DFT results

Formula, System, Theory, Remark, Result
(31-44) twin boundary in hcp Zr, -, RPBE, not checked against measurements; a lower structure may exist; the work of separation may be too high; may not be converged; may depend on the cell's size; the boundary is a wide layer, work of separation 2.50 J/m2
Σ59 (7-13)[11-2] symmetric tilt grain boundary in bcc W, -, r2SCAN, not checked against measurements, work of separation 5.02 J/m2
the Σ11 (77-1)/(-5-57)[1-10] asymmetric tilt grain boundary in fcc Cu, -, RPBE, not checked against measurements; a lower structure may exist; the work of separation may be too high; may not be converged; may depend on the cell's size, work of separation 2.01 J/m2
Σ49 (9-14)[11-2] symmetric tilt grain boundary in bcc Mo, -, PBEsol, not checked against measurements, work of separation 4.69 J/m2
symmetric Σ17 (410) [001] tilt grain boundary in face-centered cubic aluminum, -, r2SCAN, not checked against measurements, work of separation 1.64 J/m2
Σ = 13 (320)[001] symmetrical tilt boundary in CsCl-type IrAl, -, RPBE, not checked against measurements, work of separation 2.46 J/m2
Σ3 [1-10] tilt ATGB in fcc Rh with (552) and (112) terminating planes, -, PBEsol, not checked against measurements, work of separation 4.98 J/m2
interface formed by two C54-structured TiSi2 (001) surfaces separated by a layer of carbon (11.9 atoms/nm²), "listed from the bottom up, close-packed rows parallel, with a the shortest axis and c the longest", PBEsol, the same calculation in r2SCAN missed its lab check; an idealized interface; the parted faces rebuild; a lower structure may exist, work of separation W_sep at the weakest plane 3.07 J/m2
the Σ15 (5-12)[11-2] symmetric tilt grain boundary in fcc Ag, -, RPBE, not checked against measurements, work of separation 0.94 J/m2
Σ25 (430)[001] symmetric tilt grain boundary in CsCl-type RuAl, -, RPBE, not checked against measurements; may depend on the cell's size, work of separation 3.10 J/m2
Σ7 (21-30) twin boundary in WC-type WC, -, PBEsol, not checked against measurements, work of separation 5.26 J/m2
the Σ5 (210)[001] symmetric tilt grain boundary in L12 Al3Sc, -, RPBE, not checked against measurements, work of separation 1.89 J/m2